First-principles data

Compound	Symmetry	System	Functional	Remark	Result
ZnSnSb2	I-42d	Bi substituting for Sb, 1 in 16	AM05	-	calculated energy separation between the highest filled and lowest empty states 0.000 eV
beta-CuCNS	R3m	I substitutional on S, 1 in 8	DFT-PBEsol	-	calculated energy separation between the highest filled and lowest empty states 0.524 eV
SrSnGe	P3m1	-	DFT-r2SCAN	-	calculated energy separation between the highest filled and lowest empty states 0.000 eV
Na5PuO6	C2/m	F substituting for O (site 1 of 2), 1 in 18	DFT-HSE06	-	calculated energy separation between the highest filled and lowest empty states 2.739 eV; total magnetization of the cell 4 μB; maximum atom-resolved spin moment 2.093 μB
Y4Sb3Bi	Pm-3m	Te substituting for Bi, 1 in 4	DFT (LDA)	-	calculated energy separation between the highest filled and lowest empty states 0.000 eV
GaAlSb2	Pca21	-	DFT-PBEsol	-	calculated energy separation between the highest filled and lowest empty states 0.000 eV
Sn3Ge8Si	P3m1	Ga substituting for Si, 1 in 4	MS1	-	calculated energy separation between the highest filled and lowest empty states 0.000 eV
beta-PbO2	-	C substitutional on O, 3.12% C	DFT-HSE06	-	calculated energy separation between the highest filled and lowest empty states 0.139 eV
CdCoC2O6	R-3	-	LC-ωPBE	-	calculated energy separation between the highest filled and lowest empty states 10.02 eV; maximum atom-resolved spin moment 2.708 μB
tetragonal SrTiO3	I4/mcm	As substitutional on O (6-fold site), 1 in 24	HISS	-	calculated energy separation between the highest filled and lowest empty states 0.000 eV; total magnetization of the cell 1 μB; maximum atom-resolved spin moment 0.455 μB
8H-SiC	P63mc	Br substituting for C (site 3 of 4), 12.5% Br	GFN1-xTB (tight binding)	-	calculated energy separation between the highest filled and lowest empty states 0.000 eV
InSb	P3m1	-	mBEEF	-	calculated energy separation between the highest filled and lowest empty states 0.000 eV
ZrSn4S10	-	P substitutional on S (site 2 of 5) in a sheet, 1 in 20	optB88-vdW	-	calculated energy separation between the highest filled and lowest empty states 0.208 eV
Hg3ZnTe4	Amm2	As substitutional on Te (next to 3 Hg and 1 Zn), 25% As	DFT-HSE06	-	calculated energy separation between the highest filled and lowest empty states 0.000 eV
BaMoO4	C2/c	Ge substitutional on Mo, 1 in 4	DD-r2SCANH	-	calculated energy separation between the highest filled and lowest empty states 3.393 eV; total magnetization of the cell 2 μB; maximum atom-resolved spin moment 0.712 μB
Y2I3	C2/m	neutral Y vacancy defect (9-fold site), 30-atom cell	r2SCAN+D3(BJ)	-	calculated energy separation between the highest filled and lowest empty states 0.000 eV
Sb4Te3	R-3m	Ni substituting for Sb (3-fold site), 1 in 16	DFT-PBEsol	-	calculated energy separation between the highest filled and lowest empty states 0.000 eV
cubic antiperovskite Ca3GeO	Pm-3m	Nb substitutional on Ca, 1 in 21	DFT-PBEsol	-	calculated energy separation between the highest filled and lowest empty states 0.000 eV
SrNi2F6	P-31m	Pt substitutional on Ni, 1 in 6	LDA+U	-	calculated energy separation between the highest filled and lowest empty states 1.025 eV
In3GaAs2Sb2	C2	Al substitutional on In (site 2 of 2), 1 in 12	DFT-PBEsol	-	calculated energy separation between the highest filled and lowest empty states 0.000 eV
B8PAs6Sb	Cm	neutral As vacancy defect (site 4 of 6), 32-atom cell	DFT-r2SCAN	-	calculated energy separation between the highest filled and lowest empty states 0.000 eV
In7GaSe5S3	P3m1	P substitutional on S (site 3 of 3), 1 in 12	r2SCAN50	-	calculated energy separation between the highest filled and lowest empty states 2.163 eV; total magnetization of the cell 1 μB; maximum atom-resolved spin moment 0.446 μB
TiSn3S2Se6	P3m1	Sc substitutional on Ti, 1 in 4	DFT (LDA)	-	calculated energy separation between the highest filled and lowest empty states 0.000 eV
Ni5SiSe2	-	neutral Ni-on-Se antisite in a sheet, 32-atom cell	DFT-r2SCAN	doubtful: the moment doesn't fit the electron count, so bands are partly filled on this k-mesh	calculated energy separation between the highest filled and lowest empty states 0.000 eV
Pb7SnS6Se2	P-1	Bi substitutional on Pb (next to 5 S and 1 Se), 1 in 14	DFT-PBEsol	-	calculated energy separation between the highest filled and lowest empty states 0.000 eV
CuIn3As2Se2	P-4m2	neutral Cu on the As site, 32-atom cell	AM05	-	calculated energy separation between the highest filled and lowest empty states 0.000 eV
SnSiGe2	Pmm2	-	DFT-r2SCAN	-	calculated energy separation between the highest filled and lowest empty states 0.023 eV
AgCuHgGeSe4	I-4	neutral Cu vacancy defect, 32-atom cell	DFT-r2SCAN	-	calculated energy separation between the highest filled and lowest empty states 0.000 eV
scheelite-type CaMoO4	I41/a	Lu substituting for Mo, 25% Lu	HISS	-	calculated energy separation between the highest filled and lowest empty states 0.810 eV; total magnetization of the cell 3 μB; maximum atom-resolved spin moment 0.860 μB
Mg2Zn2S3Te	P3m1	-	DFT-PBEsol	-	calculated energy separation between the highest filled and lowest empty states 0.040 eV
TaCoCuAl	F-43m	Mn substitutional on Co, 1 in 8	AM05	doubtful: the moment doesn't fit the electron count, so bands are partly filled on this k-mesh	calculated energy separation between the highest filled and lowest empty states 0.000 eV
In6Al2P7Sb	R3m	-	DFT (LDA)	-	calculated energy separation between the highest filled and lowest empty states 0.000 eV